Cs3K (P63/mmc), (21-30) surface | r²SCAN+rVV10 (remark: perhaps lowered by a distortion) | surface energy 0.1 J/m²
Han purple (BaCuSi2O6) (I4/mmm) | r²SCAN | net moment 0.0 μB per atom